Calculated properties

tetragonal rutile O2Sn, Si substituting for Sn, charge +1, spin 1/2, about C2v symmetry, nucleus: Sn with 6 O at 2.06 to 2.11 Å, 4.85 Å from the atom with the most spin | DD-PBE0 on HSE06 geometries (remark: the isotropic part lacks core polarization) | ¹¹⁹Sn isotropic hyperfine parameter 8.03 MHz | A_dip(¹¹⁹Sn) (A∥ = A_iso + 2A_dip) 0.36 MHz
Ta (Im-3m, no. 229), surface step with line direction [1-10] on the (110) plane, unreconstructed, monatomic step, from vicinal (5 5 -2), terrace width 8.2 Å | LDA on rescaled PBEsol geometries (remark: such dipoles came out smaller than the few measured ones) | step-edge dipole p_step per unit cell along the step (positive if the work function drops) 0.508 D
gas-phase dissociative electron attachment e⁻ + SnMe(CF3) → Sn(CF3)⁻ + CH3 | B2GP-PLYP-D3(BJ)//ωB97X-D3(BJ) (remark: not checked against measurements) | thermochemical threshold Eth(0 K) 0.73 eV
organosilicate glass (SiCOH) with two methyl groups to three Si (modelled as Si27C18O45H54), reaction Si-O + HF → Si-F + H-O of one molecule with one Si-O bond, at one 1.63 Å bond picked as typical, with the attacked Si bonded to 3 O and 1 C, and the leaving O to 2 Si at an angle of 145° to the bond | r2SCAN+rVV10 (remark: not checked against measurements; the glass is a bond-switching model) | insertion energy of the intact molecule from the gas phase to a site beside the bond in the empty glass -0.41 eV
unsupported 6-cation-layer HfO2 (001) slab cleaved from the monoclinic P21/c phase, εxx = εyy = -1.5%, clean slab | r2SCAN+rVV10 (remark: not checked against measurements) | effective CN in cation plane 1, numbered from the surface inward and averaged over both faces 4.9 | effective CN in cation plane 2, numbered from the surface inward and averaged over both faces 6.3 | effective CN in cation plane 3, numbered from the surface inward and averaged over both faces 6.5
gaseous Zr(NMe2)(OH), name: (dimethylamido)(hydroxo)zirconium | ωB97M-V//ωB97X-D3(BJ) (remark: not checked against measurements; a ground state's spin is unsure; spin-contaminated) | vertical ionization potential 5.91 eV | first adiabatic ionization energy 5.66 eV | vertical electron affinity 0.27 eV | EA_adiab 0.47 eV
Al2O3/Si(001) interface with a nearby oxygen vacancy, amorphous Al2O3 side, 2.8 Å from Si/Al2O3 interface 1 at the upper Si(001) face, site coordinated to 3 Al | TASK (remark: one site in one model; a nearby site is lower; a lower state of another sort isn't counted; a lower structure may be missing; the same calculation in HSE06 missed its lab check) | trap energy ET − EV for the +2/0 transition, referenced to the Si valence band 0.85 eV
the aqueous cleavage of the Si-N bond of Si(NH2)2F-NH2 (a cluster model of silicon nitride) by F⁻, 3 further explicit waters, etchant at 1 mol/L, associative path | r2SCAN-D4/SMD//B3LYP-D4 (remark: this method missed its lab check; ωB97M-V's Si-N barriers are far below those from measured etch rates) | free energy of activation ΔG_act (25 °C, max. rise from reactants or any prior minimum) 82.7 kJ/mol | common logarithm of the transition-state theory (TST) rate per bond per second in 1 molar etchant at 25 °C -1.7
InGaZnO4 with an amorphous structure, O atom (bonded to 1 In, 1 Ga and 1 Zn at 1.84 to 2.16 Å), undefected host, quenched structure no. 3 | HSE06 on r2SCAN geometries (remark: such values missed their lab check; a learned potential made the glass) | NQCC C_Q for ¹⁷O 5.65 MHz
gas-phase reaction Cu(hfac)(CO) → Cu(hfac) + CO, hfac: hexafluoroacetylacetonato | a collision-limit estimate on ωB97M(2)//PBE0-D3(BJ) (remark: not checked against measurements) | upper bound on log10(k∞/s⁻¹) at 200 °C -1.5 | upper bound on log10(k∞/s⁻¹) at 300 °C 1.9 | upper bound on log10(k∞/s⁻¹) at 400 °C 4.2
isolated neutral C–Xe diatomic system, lowest-energy electronic solution found, vs. two non-interacting atoms | scalar-relativistic r2SCAN (remark: not checked against measurements) | interaction energy ΔE_int at 1.6 Å 4.620 eV | interaction energy ΔE_int at 1.8 Å 1.575 eV | interaction energy ΔE_int at 2 Å 0.335 eV | interaction energy ΔE_int at 2.2 Å -0.143 eV | interaction energy ΔE_int at 2.4 Å -0.287 eV
organosilicate glass (SiCOH) with CH3/Si = 1 (Si22C22O33H66 model), reaction Si-CH3 + H2 → Si-H + CH4 of one molecule with one Si-CH3 bond, for one 1.85 Å Si–C bond selected for low product energy, attacked Si coordinated by 3 O and 1 C, leaving C by 3 H and 1 Si, at 110°, 110° and 113° to the breaking bond | rev-vdW-DF2 on r2SCAN+rVV10 geometries (remark: not checked against measurements; the glass is a bond-switching model) | insertion energy of the intact molecule from the gas phase to a site beside the bond in the empty glass 0.08 eV
Si(100) (2×1) reconstructed surface with every dimer atom capped by one H, reaction [C4H9O3P]H* + Ru(EtCp)2 → [C4H9O3P]Ru(EtCp)* + EtCpH (Ru(EtCp)2 = bis(ethylcyclopentadienyl)ruthenium) at a full inhibitor layer of butylphosphonic acid (bound by BuPO3H2 + H* → PC4H10O3* + H2; 5.1 per nm²), less one molecule per cell,, 1.18 nm² slab cell, gas phase at 10 Pa | transition-state theory on optB88-vdW//r2SCAN+rVV10 (remark: not checked against measurements; a higher saddle may lie on the way; with estimated vibrations) | log10 of the net rate per site in s⁻¹ at 150 °C, ignoring competing reactions -39.0 | log10 of the net rate per site in s⁻¹ at 250 °C, ignoring competing reactions -32.2 | log10 of the net rate per site in s⁻¹ at 350 °C, ignoring competing reactions -27.6
NH2* → NH* + H* on the Si-terminated CoSi2(111) surface | rev-vdW-DF2 | stretched N-H bond length in the TS geometry (bond breaking) 1.63 angstrom | TS imaginary mode frequency with a frozen slab (absolute value) 871 cm⁻¹ | net adsorbate charge at the transition state from Bader analysis -1.22 e | ZPVE correction to the forward barrier height -0.21 eV
interstitial Zn atom in porous organosilicate glass (SiCOH) with two methyls per three Si atoms, net charge +1, Fermi energy at midgap, cell average over ground-state sites | r2SCAN meta-GGA (remark: not checked against measurements; the glass is a bond-switching model) | heat of solution relative to bulk Zn 2.54 eV | solution energy relative to an isolated Zn atom 1.06 eV
the gas-phase dissociation ZnCl(NEtMe) → ZnCl + NEtMe | B2GP-PLYP-D3(BJ)//ωB97X-D3(BJ) (remark: not checked against measurements) | bond dissociation energy at 0 K 2.91 eV